Computed values

Within r2SCAN+rVV10, CsLiThBr6 (P-31c) is found to have a distance to the next valence band of 0.00 eV.

Within r2SCAN, the Ba-Ag-Al compound BaAg₅Al₂ (Immm) is found to have a nearest neighbours (Ag–Al) of 2.60 Å and a nearest neighbours (Ba–Al) of 3.51 Å.

Al(C₄O₄)(OH)·3H₂O (P1̄) was studied in r2SCAN+rVV10, where its elastic constant (C24) equals -4.4 GPa, its elastic constant (C25) equals -0.7 GPa, its elastic constant (C26) equals 12.0 GPa, its elastic constant (C34) equals -15.9 GPa, its elastic constant (C35) equals -3.8 GPa and its elastic constant (C36) equals 1.1 GPa.

NiP4 (C2/m) was studied in r2SCAN, where its shear modulus equals 28.1 GPa, its Young's modulus equals 77.7 GPa, its Poisson ratio equals 0.38, its density equals 3.91 g/cm³, its hydrostatic bulk modulus equals 109 GPa and its universal anisotropy index equals 13.

Within r2SCAN+rVV10 shifted to the HSE06 gap, C8H9BrO2 (Pnma) is found to have a refractive index at 589 nm (along a) of 1.77, a refractive index at 589 nm (along b) of 1.89 and a refractive index at 589 nm (along c) of 1.77.

Within r2SCAN, the Hf-Nb-Mo-Zn compound HfNbMoZn (P4mm) is found to have a mean interband ε2 from 800 to 2500 nm of 36.

Within HSE06, Sn₅S₂Br₆ (C2/m) is found to have a calculated band gap of 1.96 eV.

Within r2SCAN, the Sr-Pd-Pt-Sn compound Sr₂PdPt₄Sn₃ (P4̄m2) is found to have a quadrupole coupling size (Pd) of 34.5 MHz and a highest NQR line (Pd) of 10.4 MHz.